r2SCAN run on AcRuH3 [Pm-3m] finished: formation energy = -0.41 eV/atom
rev-vdW-DF2 run on rhombohedral Ti2AsTe2 [R-3m] finished: formation energy = -0.82 eV/atom
r2SCAN run on orthorhombic BaO4H2 [Pccn] finished: formation energy = -1.20 eV/atom
r2SCAN+rVV10 run on tetragonal LaCuSb2 [P4/nmm] finished: formation energy = -0.84 eV/atom